Simulation summary

According to optB86b-vdW, CdBeSSe in P3m1 (-2.25% equibiaxial strain in (0001)) has a hole eff. mass (directional harmonic avg.) of 0.303 m_e, a strain energy Es of 7.601 meV per atom and a half-trace of the in-plane stress tensor (compression negative) of -2.513 GPa.
According to DFT-PBEsol, ordered Mg0.5Hg0.5S in P-4m2 has a hole eff. mass (directional harmonic avg.) of 0.343 m_e, a polycrystalline shear modulus in the Voigt-Reuss-Hill approximation of 16.69 GPa, a Young's modulus E in the Hill approximation of 45.73 GPa, an elastic tensor component C11 of 90.11 GPa and an elastic tensor component C12 of 38.85 GPa.
According to GLLB-SC, Al2ScN3 in P3m1 (uniaxial strain ε = +1% along [0001]) has a hole eff. mass (directional harmonic avg.) of 0.877 m_e.
According to PW91, BeTe in F-43m (-2% uniaxial strain along [111]) has a hole eff. mass (directional harmonic avg.) of 0.290 m_e, a strain energy Es of 3.374 meV per atom and a σ_uniaxial (tensile > 0) of -2.356 GPa.